DFT results

Within linear response in r2SCAN, AlGa2Nb (I4/mmm) is found to have an electron-phonon coupling parameter λel-ph of 0.09. BaRhSb2 (Cmcm) was studied in linear response in PBEsol, where its electron-phonon coupling parameter λel-ph equals 0.43. Within linear response in PBEsol, HfTiZn (I4mm) is found to have an electron-phonon coupling parameter λel-ph of 0.60. Within linear response in PBEsol, CaPdBN (P4/nmm) is found to have an electron-phonon coupling parameter λel-ph of 0.35. TlHf2S (P-6m2) was studied in linear response in PBEsol, where its electron-phonon coupling parameter λel-ph equals 0.36. hexagonal trinickel nitride was studied in linear response in PBEsol, where its electron-phonon coupling parameter λel-ph equals 0.26. PtIrLu2 (Fm-3m) was studied in linear response in PBEsol, where its electron-phonon coupling parameter λel-ph equals 0.24. CuCo2S4 (copper cobalt sulfide) (Fd-3m) was studied in linear response in r2SCAN, where its electron-phonon coupling parameter λel-ph equals 0.53. Be2Pd5Sc (I4/mmm) was studied in linear response in PBEsol, where its electron-phonon coupling parameter λel-ph equals 0.19. Within linear response in r2SCAN, Nb4CoGe (P4/mcc) is found to have an electron-phonon coupling parameter λel-ph of 0.64. SnAl2GaLa2 (Imm2) was studied in linear response in PBEsol, where its electron-phonon coupling parameter λel-ph equals 0.43. Within linear response in PBEsol, CuTe (copper(II) telluride) (F-43m) is found to have an electron-phonon coupling parameter λel-ph of 0.61. Within linear response in PBEsol, ThP (thorium monophosphide) (Fm-3m) is found to have an electron-phonon coupling parameter λel-ph of 0.31. TlLa2H2 (I4/mmm) was studied in linear response in r2SCAN, where its electron-phonon coupling parameter λel-ph equals 0.44. Within linear response in PBEsol, MoNb2ZrN4 (P-6m2) is found to have an electron-phonon coupling parameter λel-ph of 0.35. Within linear response in PBEsol, AlCo2Ca2C (Immm) is found to have an electron-phonon coupling parameter λel-ph of 0.78. Within linear response in r2SCAN, Ga2BeMo (I4/mmm) is found to have an electron-phonon coupling parameter λel-ph of 0.05. cubic Laves phase Ir2Y was studied in linear response in PBEsol, where its electron-phonon coupling parameter λel-ph equals 0.32. Within linear response in PBEsol, RuRhAs2 (Pmn21) is found to have an electron-phonon coupling parameter λel-ph of 0.49. Within linear response in PBEsol, CdI2-type iridium ditelluride is found to have an electron-phonon coupling parameter λel-ph of 0.77. LiBa2Cd (Fm-3m) was studied in linear response in PBEsol, where its electron-phonon coupling parameter λel-ph equals 0.52. Tc2TaZr (Fm-3m) was studied in linear response in PBEsol, where its electron-phonon coupling parameter λel-ph equals 0.43. Hf2SbTe (P-6m2) was studied in linear response in PBEsol, where its electron-phonon coupling parameter λel-ph equals 0.48. Within linear response in PBEsol, TaSrN2 (P63/mmc) is found to have an electron-phonon coupling parameter λel-ph of 0.80.